{"formula": "Ti4CN3", "sg": "R-3m", "xc": "a calculation of the electrons' pair interaction (RPA screening on LDA's bands)", "dimensionless screened Coulomb repulsion μ": 0.23}